Computed values

compound  space group  method  remark  electron effective mass m* [m₀]
ordered Ac₂NOBr₀.₅Cl₀.₅  No. 8  DFT (LDA)  -  0.31
LiPN2  I-42d  GLLB-SC  -  0.49
ordered Cs₂AgP₀.₅As₀.₅  No. 38  optB88-vdW  doubtful  0.39
BeMgSi₂As₄  No. 82  DFT (r2SCAN)  -  0.38
Cd4Zn4S7Se  P3m1  DFT-PBEsol  -  0.13
RhYLiSb  No. 216  DFT (LDA)  -  0.41
Ga3AlP2N2  Cmm2  AK13  -  0.19
ordered Mg₀.₂₅Cd₀.₂₅Zn₀.₅Se  No. 25  DFT-PBEsol  -  0.11
Sr2PtH4  I4/mmm  DFT (r2SCAN)  -  0.39
Pb₃S₂Cl₂  No. 12  DFT (r2SCAN)  -  0.34
HgRb₂Se  No. 225  DFT (r2SCAN)  -  0.38
ordered Ga₀.₅Al₀.₅Sb  No. 12  HLE16  -  0.06
CsRbK2ZnSb2  R3m  DFT-PBEsol  -  0.24
ordered ZnGe₀.₅Si₀.₅N₂  No. 82  EV93  -  0.26
BiSbIn₂O₆  No. 146  hybrid DFT (HSE06)  -  0.82
MnCs₂Cl₅Br  No. 107  r2SCAN+rVV10  doubtful  0.90
ordered Ba₂PI₀.₅Br₀.₅  No. 10  mTASK  doubtful  0.54
CdPbNa₂Cl₆  No. 146  PBEsol+D3  -  0.87
Ca₂LiAsO  No. 123  TASK  -  0.28
PbGe₃O₈  No. 65  DFT (LDA)  -  0.16
Ca₂BaNa₃P₂Sb  No. 38  DFT (r2SCAN)  -  0.49
HfCa₂S₄  No. 139  DFT (r2SCAN)  doubtful  0.27
CdCuCsSe₂  No. 67  DFT-PBEsol  -  0.25
CaMgSbI  R-3m  mBEEF  -  0.39